{"formula": "a-SiO2 surface, OH coverage 4.1 nm⁻²", "case": "etch step (*O)3SiF + HF(g) + NH3(g) → (*O)2SiF2 + *OH + NH3(g) (HF breaking the Si-O back bond, with NH3 as the proton's relay), bonded neighbors of one Si in the initial state: F (1.59 Å), O (1.60 Å), O (1.63 Å), O (1.63 Å), lateral cell area 1.45 nm²", "xc": "transition-state theory on rev-vdW-DF2//r2SCAN+rVV10", "remark": "r2SCAN+rVV10 missed its lab check on barriers; one patch of a glass that a learned potential made; one site of one small amorphous model; the products lie above the transition state; the reference surface relaxed to a lower form; the surface is metastable, as it has a lower form", "log10 of the unimolecular rate constant in s⁻¹ at 25 °C, adsorbed state to transition state": 3.4, "log10 of the unimolecular rate constant in s⁻¹ at 250 °C, adsorbed state to transition state": 7.6, "log10 of the unimolecular rate constant in s⁻¹ at 600 °C, adsorbed state to transition state": 9.9}